{"compound": "polar orthorhombic hafnium oxide", "space_group": "Pca2₁", "system": "vanadium incorporated on the Hf sublattice", "method": "DD-RSH-CAM", "minimum V–O interatomic distance in charge state +1 [Å]": 1.65, "off-centre displacement of the V atom at charge +1 [Å]": 0.22, "minimum V–O interatomic distance in charge state 0 [Å]": 1.73, "off-centre displacement of the V atom at charge 0 [Å]": 0.25, "minimum V–O interatomic distance in charge state -1 [Å]": 2.03, "off-centre displacement of the V atom at charge -1 [Å]": 0.09}